Calculated properties

Al$_{3}$Pt$_{5}$La$_{2}$ (space group No. 72) was studied in r²SCAN, where its R at λ = 450 nm equals 45 %, its R at λ = 550 nm equals 49 %, its R at λ = 633 nm equals 57 % and its R at λ = 650 nm equals 57 %.